When a Ga atom (bonded to 4 O; 3.46 Å from the defect) at an O vacancy holding two H (charge +2; as one H on metal and a hydroxyl; the missing O was bonded to 2 In and 2 Zn; nearest metals Zn at 1.9 Å, Zn at 2.0 Å, In at 2.3 Å, In at 2.7 Å and Ga at 3.5 Å) in low-density amorphous structure of InGaZnO4 at 5.24 grams per cubic centimetre is calculated with r2SCAN meta-GGA (remark: not checked against measurements; a learned potential made the glass; without the cell's charged background, about 0.2 eV higher per unit of positive charge; with the core hole its sign may differ), the initial-state Ga 1s binding-energy shift (relative to its element's mean in the defect-free film) is 0.15 eV and the initial-state Ga 1s binding-energy shift (relative to the same atom without the defect) is -0.20 eV.